Crystal & Functional & Shortest N–Ni bond length between adsorbate and surface [Å] & Shortest C–Ni bond length between adsorbate and surface [Å] & Longest carbon-nitrogen bond length in the adsorbate [Å] & Internal C-C bond length of the adsorbate [Å] \\
\hline
CH3N(CH3)CH2CHN(CH3)CH3 adsorbed on Ni-terminated δ-Ni2Si(100) (axes b < a < c) & rev-vdW-DF2 & 2.01 & 1.95 & 1.49 & 1.51 \\